DFT results

r²SCAN+rVV10 predicts that the band of the rock of CH3 bonded to C (mixed with the bend of CH bonded to two C and Hf; the higher in wavenumber of 2 such; 2 modes per cell) at the reacting site after the step Si-H* + Hf(MeCp)2Me(OMe) → Si-Hf(MeCp)2(OMe)* + CH4 on Si(100)-(2×1):H with one H bonded to each Si of every dimer (1.2 nm² cell) (remark: the product may have lower forms) has a portion of the band attributable to the stated motion of 64 %.

r²SCAN+rVV10 gives the band of the skeletal bend at CH bonded to two C and Ru (mixed with the bend of CH bonded to two C and Ru; skeletal bend at Ru bonded to five C and two O; one mode per cell) at the reacting site before the step O-H* + O-Ru(C5H5)* → (O)2Ru* + CpH (earlier: RuCp2 binds at O-H and loses Cp as CpH) on amorphous SiO2 with 4.1 OH per nm² (1.5 nm² cell) (remark: one small patch, and a learned potential made the glass) a portion of the band attributable to the stated motion of 44 %.

r²SCAN+rVV10 gives the band of the Hf-Cl stretch of Cl bonded to Hf (mixed with the antisymmetric Hf-O stretch of OH bonded to two Hf; Hf-O stretch of OH bonded to two Hf; 2 modes per cell) at the reacting site before the step O-H* + O-HfCl3* → (O)2HfCl2* + HCl (earlier: HfCl4 binds at O-H and loses Cl as HCl) on a-HfO2 (6.7 OH/nm²) (1.2 nm² cell) (remark: one small patch, and a learned potential made the glass; less sure, as it couples to atoms that were held) a portion of the band attributable to the stated motion of 39 %.

r²SCAN+rVV10 gives the band of the rock of CH3 bonded to three Mo (mixed with the torsion of CH3 bonded to three Mo; the lower in wavenumber of 2 such; one mode per cell) at the reacting site after the step AlMe3 → AlMe2* + Me* on bare (110)-oriented Mo (1.1 nm² cell) (remark: the product may have lower forms) a portion of the band attributable to the stated motion of 68 %.